{"compound": "surface-hydroxylated m-HfO2(-111) (2.3 OH_t and 2.3 OH_br per nm²)", "system": "surface Hf atom (bonded to 6 O, and to O of the adsorbate; 1.8 Å below the adsorbate-free surface's top heavy atom) beside intact adsorbed MeOH, coverage = 0.76/nm2", "method": "r2SCAN ΔSCF on r2SCAN+rVV10 geometries", "remark": "its lab check passed, but had no case like this; its calibration, in a metal, may not carry over; less sure for a transition metal in a compound", "EB(Hf 4f7/2) (adsorbate-free surface E_vac = 0, calibrated to one experimental line) [eV]": 21.50}